First-principles data

| Crystal | Symmetry | System | Method | Remark | Result |
|---|---|---|---|---|---|
| Mg3BN3 | P4/mmm | P interstitial | r²SCAN, against HSE06's band edges | - | acceptor transition level relative to the valence band maximum 0.51 eV; min(ET − EV, EC − ET) for the deepest defect level 0.51 eV |
| Ge3Si13 | P1 | Ag incorporated on the Si sublattice | r²SCAN, against HSE06's band edges | - | acceptor transition level relative to the valence band maximum 0.75 eV; min(ET − EV, EC − ET) for the deepest defect level 0.35 eV |
| Al2CS | I-42d | N incorporated on the S sublattice | r²SCAN, against HSE06's band edges | - | acceptor transition level relative to the valence band maximum 0.51 eV; min(ET − EV, EC − ET) for the deepest defect level 0.51 eV; defect luminescence band maximum 1.68 eV; classical carrier capture barrier ΔEb 2.14 eV |
| Sn2Be2AsP3 | C2 | B incorporated on the P sublattice | r²SCAN, against HSE06's band edges | - | acceptor transition level relative to the valence band maximum 0.36 eV; min(ET − EV, EC − ET) for the deepest defect level 0.61 eV |
| cubic perovskite SrSiO3 | - | Ga incorporated on the Si sublattice | r²SCAN, against HSE06's band edges | - | acceptor transition level relative to the valence band maximum 0.51 eV; min(ET − EV, EC − ET) for the deepest defect level 0.51 eV |
| Mg2Si2As3P | C2 | Al incorporated on the Si sublattice | a hydrogen-like model (on r²SCAN's band mass) | a hydrogen-like estimate | acceptor transition level relative to the valence band maximum 0.04 eV; min(ET − EV, EC − ET) for the deepest defect level 0.04 eV |
| MgC20N2F28 | P-1 | Li incorporated on the Mg sublattice | r²SCAN+rVV10, against HSE06's band edges | - | acceptor transition level relative to the valence band maximum 1.67 eV; min(ET − EV, EC − ET) for the deepest defect level 1.67 eV; defect luminescence band maximum 3.04 eV; classical carrier capture barrier ΔEb 6.57 eV |
| InScSe2 | R-3m | Sb incorporated on the Se sublattice | a hydrogen-like model (on r²SCAN+rVV10's band mass) | a hydrogen-like estimate | acceptor transition level relative to the valence band maximum 0.00 eV; min(ET − EV, EC − ET) for the deepest defect level 0.00 eV |
| Al2GeTe | I-42d | As incorporated on the Te sublattice | a hydrogen-like model (on r²SCAN's band mass) | a hydrogen-like estimate | acceptor transition level relative to the valence band maximum 0.04 eV; min(ET − EV, EC − ET) for the deepest defect level 0.04 eV |
| AlInCu2Te4 | I-4 | Cd incorporated on the In sublattice | a hydrogen-like model (on r²SCAN+rVV10's band mass) | a hydrogen-like estimate | acceptor transition level relative to the valence band maximum 0.05 eV; min(ET − EV, EC − ET) for the deepest defect level 0.05 eV |
| Zn2CdSe3 | Cc | Cu incorporated on the Cd sublattice | r²SCAN+rVV10, against HSE06's band edges | - | acceptor transition level relative to the valence band maximum 1.04 eV; min(ET − EV, EC − ET) for the deepest defect level 1.03 eV |
| BeP2 | C2/c | Fe incorporated on the P sublattice | r²SCAN, against HSE06's band edges | - | acceptor transition level relative to the valence band maximum 1.33 eV; min(ET − EV, EC − ET) for the deepest defect level 0.33 eV |
| BaCa2O3 | P-3m1 | Rb on Ba's site | r²SCAN, against HSE06's band edges | - | acceptor transition level relative to the valence band maximum 0.64 eV; min(ET − EV, EC − ET) for the deepest defect level 0.64 eV |
| BeSnAsP | Cc | Zn on Sn's site | r²SCAN, against HSE06's band edges | - | acceptor transition level relative to the valence band maximum 0.05 eV; min(ET − EV, EC − ET) for the deepest defect level 0.16 eV |
| Te2SeO7 | Pmn21 | Ge incorporated on the Se sublattice | r²SCAN+rVV10, against HSE06's band edges | - | acceptor transition level relative to the valence band maximum 1.40 eV; min(ET − EV, EC − ET) for the deepest defect level 1.40 eV; defect luminescence band maximum 2.21 eV; classical carrier capture barrier ΔEb 1.27 eV |
| Mo2Ba3O9 | R-3c | Zr incorporated on the Mo sublattice | r²SCAN, against HSE06's band edges | - | acceptor transition level relative to the valence band maximum 1.55 eV; min(ET − EV, EC − ET) for the deepest defect level 1.55 eV |